| Crystal | Space group | System | Functional | Phonon frequency below which 50% of the heat is carried for a grain size of 100 nm [cm⁻¹] | Phonon frequency below which 90% of the heat is carried for a grain size of 100 nm [cm⁻¹] |
|---|---|---|---|---|---|
| MgBe2S3 | Cc | at 600 K | DFT-r2SCAN | 105 | 258 |
| wurtzite BN | - | at T = 600 K | DFT-r2SCAN | 573 | 807 |
| La₂TeS₂ | P-3m1 | at T = 600 K | r²SCAN+rVV10 | 57 | 103 |
| IrSe₂F | R3m | at T = 600 K | r²SCAN+rVV10 | 59 | 147 |